First-principles data

HSE gives Br<sub>2</sub>GeN<sub>6</sub>Pb in Pm (remark: doubtful: it relaxed to a cell whose proportions differ from the given one's by over 8%) a theoretical energy band gap of 3.58 eV. r²SCAN gives a (11-20)-oriented surface of BeS<sub>5</sub>Zn<sub>4</sub> in R3m (film thickness 5.6 Å) an ionization potential (IP) of 6.36 eV. rev-vdW-DF2 predicts that a (100)-oriented surface of Ag<sub>4</sub>Ti in I4/m (film thickness 16.1 Å) (remark: doubtful: it includes the strain energy of another functional's geometry) has a surface energy of 1.74 J m⁻². EV93 predicts that a (010)-oriented surface of K<sub>2</sub>Ni<sub>3</sub>S<sub>4</sub> in Fddd (film thickness 5.0 Å) has a maximum local spin moment of 0.718 μB. MS-PBEl gives a neutral Se-on-Ge antisite defect (Se<sub>Ge</sub>) (site 5 of 5) in Ge<sub>5</sub>Se<sub>3</sub>SnTe<sub>3</sub> in Cm (36-atom supercell, elemental reference states) (remark: doubtful: it includes the strain energy of another functional's geometry) an E<sub>form</sub> of 0.98 eV. r²SCAN gives a Te substitutional (Te<sub>P</sub>) in a sheet of phosphorus (1 out of 48) a substitution energy E<sub>sub</sub> of 1.47 eV. SG4 gives the (001) surface of Hf2Ni3Cu4 in C2/m (18.1 Å film) a DOS within ~0.2 eV of E<sub>F</sub> of 0.520 states/eV per atom. rev-vdW-DF2 predicts that a Bi-for-S substitution (Bi<sub>S</sub>) (site 2 of 2) in S<sub>2</sub>Se<sub>6</sub>TaW<sub>3</sub> in P3m1 (1 out of 6) has a substitution energy E<sub>sub</sub> of 2.79 eV.